formula & case & method & result \\
\hline
intermediate of the gas-phase ligand exchange Ir(acac)(cod) + SiH(CH3)3 → IrH(cod) + Si(CH3)3(OC(CH3)(CHC(CH3)(O))) & singlet, whose only reacting bonds are the old Ir-O and the new Ir-H; acac: acetylacetonate, cod: 1,5-cyclooctadiene & ωB97X-D3(BJ) & Ir–O distance (bond broken in the reaction) 2.07 Å; MBO(Ir–O) for the bond broken during the reaction 0.82; Si–H distance (bond broken in the reaction) 2.64 Å; MBO(Si–H) for the bond broken during the reaction 0.07; Ir–H distance (bond formed in the reaction) 1.57 Å; Mayer bond order of the Ir–H bond formed in the reaction 0.87 \\
gas-phase ligand exchange Ir(acac)(cod) + BCl$_{3}$ → Ir(cod)Cl + BCl$_{2}$OC(CH$_{3}$)(CHC(CH$_{3}$)(O)) & acac: acetylacetonate, cod: 1,5-cyclooctadiene & ωB97X-D3(BJ) & distance between the Ir and O atoms of the reacting bond in the first reactant 2.06 Å; Mayer bond order of the first reactant's reacting iridium–oxygen bond 0.87; Hirshfeld charge q_Ir in reactant 1 0.20 e; internuclear distance of the reacting B–Cl bond in the second reactant 1.74 Å; B-Cl Mayer BO (reacting bond, reactant 2) 1.33; Hirshfeld atomic charge q(B) in the second reactant 0.16 e \\
transition state of the gas-phase ligand exchange Ir(hfac)(CO)2 + AlCl3 → IrCl(CO)2 + Al(hfac)Cl2 & singlet path, step 1 of 2; hfac: hexafluoroacetylacetonate & ωB97X-D3(BJ) & Ir–O distance (bond broken in the reaction) 2.10 Å; MBO(Ir–O) for the bond broken during the reaction 0.46; Al–Cl distance (bond broken in the reaction) 2.16 Å; MBO(Al–Cl) for the bond broken during the reaction 0.94; Ir–Cl distance (bond formed in the reaction) 2.69 Å; Mayer bond order of the Ir–Cl bond formed in the reaction 0.26 \\
gas-phase ligand exchange Ir(hfac)(CO)2 + SiH3N(CH3)2 → Ir(N(CH3)2)(CO)2 + SiH3OC(CF3)(CHC(CF3)(O)) & hfac: hexafluoroacetylacetonate & ωB97X-D3(BJ) & distance between the Ir and O atoms of the reacting bond in the first reactant 2.05 Å; Mayer bond order of the first reactant's reacting iridium–oxygen bond 0.88; Hirshfeld charge q_Ir in reactant 1 0.10 e; internuclear distance of the reacting Si–N bond in the second reactant 1.72 Å; Si-N Mayer BO (reacting bond, reactant 2) 1.11; Hirshfeld atomic charge q(Si) in the second reactant 0.34 e \\